With PBEsol on HSE06 geometries, we obtain for a technetium-for-titanium substitution in antiferrodistortive strontium titanate (charge +2, spin 1/2, about C1 symmetry, nucleus: Sr with 12 O at 2.65 to 2.87 Å, 3.42 Å from the atom with the most spin) (remark: some of the distortion may be the host's own; the isotropic part lacks core polarization) an isotropic ⁸⁷Sr hyperfine coupling constant of -1.03 MHz and a b(⁸⁷Sr) (hyperfine convention A∥ = a + 2b) of -0.18 MHz.

With r2SCAN on HSE06 geometries, we obtain for a zirconium-for-hafnium substitution complexed with a strontium-for-hafnium substitution in monoclinic hafnium oxide in P21/c, #14 (charge -1, spin 1/2, about C1 symmetry, nucleus: Sr with 7 O at 2.28 to 2.48 Å, part of the defect, 2.37 Å from the atom with the most spin) (remark: the isotropic part lacks core polarization) an isotropic ⁸⁷Sr hyperfine coupling constant of -22.1 MHz and a b(⁸⁷Sr) (hyperfine convention A∥ = a + 2b) of -5.88 MHz.